| crystal | symmetry | system | method | remark | density of states within about 0.4 eV of the Fermi level [states/eV per atom] |
|---|---|---|---|---|---|
| HfTaSe3Te | Pm | hafnium-site yttrium (Y_Hf) (next to 6 Se), dopant: Y, 25% | optB86b-vdW | doubtful | 0.373 |